{"compound": "monoclinic SnGe2W3O15", "space_group": "No. 8", "method": "PBEsol", "mean electron effective mass [electron masses]": 1.75}
{"compound": "monoclinic TiNbAl6", "space_group": "No. 12", "system": "Ga at the Al position (Ga_{Al}) (next to 8 Al, 1 Nb and 3 Ti), 1 in every 18 substituted", "method": "TPSS", "density of states within about 0.4 eV of the Fermi level [states/eV per atom]": 0.314}
{"compound": "Zr2NbMoC4", "space_group": "C2/m", "method": "r2SCAN", "density of states within about 0.4 eV of the Fermi level [states/eV per atom]": 0.341}
{"compound": "cubic LaIr2", "space_group": "No. 227", "system": "Cu at the Ir position (Cu_{Ir}), with 25% copper", "method": "WC", "density of states within about 0.4 eV of the Fermi level [states/eV per atom]": 0.738}
{"compound": "Nb4TiN5", "space_group": "I4/mmm", "system": "(110) surface, 4.4 Å film", "method": "PBE", "mean distance to the nearest neighbour [Å]": 2.137, "distance between the film's outermost nuclei [Å]": 2.442, "shortest distance between two atoms [Å]": 2.022}
{"compound": "tetragonal Zr2Ni", "space_group": "No. 140", "system": "neutral Zr antisite on the Ni site (Zr_{Ni}), Ni-rich environment, 24 atoms per supercell", "method": "PBE", "remark": "doubtful: it includes the strain energy of another functional's geometry", "formation energy [eV]": 3.52}
{"compound": "Mg2Cd3Te5", "space_group": "R3m", "system": "(11-20) surface, 4.6 Å film", "method": "PBEsol", "mean distance to the nearest neighbour [Å]": 2.733, "distance between the film's outermost nuclei [Å]": 2.829, "shortest distance between two atoms [Å]": 2.720}
{"compound": "tetragonal MnFePdNi (110)", "space_group": "No. 99", "system": "3.8 Å thick layer", "method": "SevenNet-0 (machine-learned potential)", "surface energy [J/m²]": 1.17}